Calculated properties

TASK predicts that In3BAs4 (Imm2) has a density of states within about 0.2 eV of the Fermi energy of 0.065 states/eV per atom.